Calculated properties

InMe3 adsorbed on W(110), with half a layer of O in threefold hollows (2×1) (molecularly adsorbed at 0.88 per nm²) was studied in r2SCAN+rVV10 (remark: at best metastable, as a reacted form is lower in r2SCAN+rVV10), where its Bader charge on the adsorbate (net, positive for electron loss) equals 0.02 e and its ΔΦ_ads equals -0.12 eV.
Within r2SCAN+rVV10, Si2H6 adsorbate on the clean (111) surface of nickel (molecularly adsorbed at 1.20 per nm²) (remark: partly dissociated, with a bond stretched by over 18%; at best metastable, as a reacted form is lower in r2SCAN+rVV10; some Bader basins are ill defined) is found to have a Bader charge on the adsorbate (net, positive for electron loss) of 0.46 e.
(3-dimethylaminopropyl)dimethylindium adsorbed on bare amorphous InGaZnO4 (molecularly adsorbed at 0.86 per nm²) was studied in r2SCAN+rVV10 (remark: partly dissociated, with a bond stretched by over 18%; one small patch, and a learned potential made the glass; at best metastable, as a reacted form is lower in r2SCAN+rVV10), where its Bader charge on the adsorbate (net, positive for electron loss) equals 0.34 e and its vacuum-level change caused by the adsorbate equals -2.02 eV.
CHC adsorbed on the (010) surface of NiSi with mixed Ni/Si termination (lattice parameters b < a < c) was studied in rev-vdW-DF2, where its Bader charge on the adsorbate (net) equals -2.01 e, its work function shift on adsorption at 1 adsorbate per 1.16 nm² equals -0.19 eV and its ω_max of the adsorbate (harmonic) equals 3030 1/cm.